Computed values

Q: What does r2SCAN give for La2Ti2SiO9 in C2/m, #12?
A: The density is 5.18 g cm⁻³, the E_compound − E_competing phases is -6 meV/atom and the cohesive energy per atom is 6.91 eV atom⁻¹.

Task: estimate the r2SCAN result for HfZrC in C2/m.
Answer: density 9.27 g cm⁻³, E_compound − E_competing phases 41 meV/atom, cohesive energy per atom 7.28 eV atom⁻¹ and Fermi-level density of states 0.58 per eV per atom

Q: What does HSE06 with spin–orbit coupling give for the CdMgS (Cd content 31.25%)/In0.0625Al0.0625Ga0.875As heterojunction on GaAs(110) (remark: this method failed a lab check: barrier for electrons)?
A: The conduction band offset (In0.0625Al0.0625Ga0.875As relative to Cd0.3125Mg0.6875S) is -0.102 eV.

Q: What does r2SCAN+rVV10 give for a PdCoO2(01-15)/Bi2Se3(0001) stack (remark: this method failed a lab check: work of separation)?
A: The work of separation is 1.33 J m-2.

Task: estimate the r2SCAN+rVV10 with HSE06 band edges result for the SrH2(011)/CuInS2(101) interface.
Answer: valence band offset (SrH2 relative to CuInS2) -1.10 eV and conduction band offset (SrH2 relative to CuInS2) 1.93 eV

Q: What does r2SCAN+rVV10 give for a Ta2AlC(0001)/InSb(111)A stack?
A: The shortest distance across the interface is 2.86 Å.

Q: What does r2SCAN+rVV10 with HSE06 band edges give for the WSe2(0001)/BaCu2O2(100) interface?
A: The valence band offset (WSe2 relative to BaCu2O2) is -0.385 eV and the conduction band offset (WSe2 relative to BaCu2O2) is -1.55 eV.

Task: estimate the r2SCAN+rVV10 result for Ag(111) on HfSiO4(101).
Answer: vertical distance across the interface 2.45 Å